Computed values

Crystal & Case & Method & Mean length of its O-Ti bonds to the surface (before the kick) [Å] & Bader charge of the kicked O (before the kick) [e] & Mean Bader charge of the Ti bonded to it (before the kick) [e] \\
\hline
bare anatase TiO2(101) & recoil ejection of O from the surface, kick 25° from the outward normal at a random open azimuth to the outermost O, which has 2 O-Ti bonds to the surface, 1.16 nm² cell at 0 K & DFT (r2SCAN) & 1.84 & -1.00 & 2.24 \\